Simulation summary

[r2SCAN meta-GGA] Rb2FePu3O12 (C2/m): magnetic moment = 0.56 μB per atom
[r2SCAN meta-GGA] trigonal Ga2 Nb1 Ti3 (P-3m1, #164): mean Bader charge (Ti) = 1.04 e, mean Bader charge (Nb) = -0.20 e, mean Bader charge (Ga) = -1.45 e
[r2SCAN+rVV10] trigonal Cl6 Mg1 Pu1 Rb1 (P-31c, #163): formation energy = -2.35 eV per atom
[r2SCAN meta-GGA] orthorhombic Al2 O5 Sr2 (Ima2, #46): field gradient Vzz (Sr) = 5.11 ×10²¹ V/m², field gradient's asymmetry (Sr) = 0.56, quadrupole coupling size (Sr) = 37.7 MHz, highest NQR line (Sr) = 6.13 MHz